First-principles data

* Tl4PoSe4 (C2/m): DFT-HSE06 calculated smallest direct gap 0.87 eV, calculated SOC-corrected band gap 0.00 eV